DFT results

With hybrid DFT (HSE06), we obtain for a (001) film of Ga2Ti (about 12 Å thick, with Al for the outermost Ga) a theoretical band gap of 0.00 eV.